compound; space group; case; functional; result
tetragonal Mn3Pt12Ga; P4/mmm; Ir at the Pt position (site 3 of 5), Ir doping level: 4.17%; GGA-PBEsol; "cell length a 3.869 Å; lattice parameter c 15.52 Å; avg. dopant–NN distance (12 neighbors) 2.723 Å; volume change per atom -0.263 %"
trigonal Ca3Ni2Zn2Sb4; P-3m1; Hg at the Zn position, 1/6 substitution; r²SCAN; substitutional energy 0.7 eV